First-principles data

According to HSE06, K2PbAs2 [Ibam, #72] has a theoretical minimum direct band gap of 1.203 eV. At the PBEsol level, Y2Pt2In [P4/mbm, #127] shows a formation energy per atom of -1.08 eV atom⁻¹. At the HSE06 level, Co3PdNi4 [Pmm2] (remark: doubtful: it includes the strain energy of another functional's geometry) shows a formation energy per atom of -0.06 eV atom⁻¹. At the PBEsol level, Ba2Cu6In [P-3m1, #164] (remark: without LO-TO splitting) shows a highest Γ-point phonon frequency of 167 cm^-1. At the LDA level, LiCdAlTe3 [Cm, #8] (remark: doubtful: it includes the strain energy of another functional's geometry) shows a formation energy per atom of -0.55 eV atom⁻¹. According to LDA, TaRuCo [P63/mmc, #194] has a formation energy per atom of -0.33 eV atom⁻¹. According to PBEsol, LaIrSn2 [Cmcm, #63] (remark: without LO-TO splitting) has a highest Γ-point phonon frequency of 224 cm^-1. According to HSEsol, InSb5Te9 [P3m1, #156] has a theoretical minimum direct band gap of 0.463 eV. According to PBEsol, Mn3NiSi4 [R3, #146] has a formation energy per atom of -0.57 eV atom⁻¹. According to HSE06, RbAlSe2O8 [P-3m1, #164] (8 GPa) has a theoretical minimum direct band gap of 5.439 eV and an optical transition energy (median) of 13.54 eV. At the LDA level, Pd9Ni2Au [P4/mmm, #123] (12 GPa) shows a theoretical E_gap of 0.00 eV. According to r2SCAN+rVV10, Sn3ZrSSe7 [Cm] has an average volume per atom of 26.0 Å³ per atom.